Simulation summary

formula & symmetry & theory & mean atomic volume [Å³/atom] \\
\hline
Ga$_{2}$Al$_{2}$PSb$_{3}$ & Cm, #8 & PET-OMAD-S (machine-learned potential) & 26.6 \\
MgAl2GeN4 & I-42m & PET-OMat-S (machine-learned potential) & 11.3 \\